DFT results

SrZrTeO6 in No. 149 by r2SCAN, of the electrons alone, at long wavelengths => refractive index anisotropy (Δn) 0.233, index of refraction 1.847
Li3PaS4 in No. 13 by DFT-HSE06 => theoretical VBM–CBM gap 2.78 eV
Sr3MnN3(0001) surface in No. 176 by DFT-r2SCAN => E_vac − EF 2.83 eV
TmCuAl in P-62m by DFT-r2SCAN => modulus of rigidity (G) 47 GPa, modulus of elasticity 122 GPa
ZnNi7Ge12O32 in No. 8 by r2SCAN+U => E_form -1.68 eV atom⁻¹
Mg4Ta6O19 in No. 197 by DFT-HSE06 => theoretical direct gap Eg^dir 4.53 eV, theoretical band gap with SOC 4.54 eV
Ba4H6O in No. 186 by DFT-r2SCAN => volume per atom 21.1 A^3/atom
Ti2In2N in No. 166 by DFT-r2SCAN => volume per atom 16.5 A^3/atom
Sc31MoAg32 in No. 229 by DFT-r2SCAN => modulus of rigidity (G) 29 GPa, modulus of elasticity 78 GPa
CaCu4As3(102) surface in No. 123 by DFT-r2SCAN => E_vac − EF 4.48 eV
Cu2CdSiTe2S2 in No. 5 by r2SCAN+rVV10 => modulus of rigidity (G) 26 GPa, modulus of elasticity 70 GPa
Mg8Al15RuO32 in No. 166 by DFT-r2SCAN => volume per atom 9.6 A^3/atom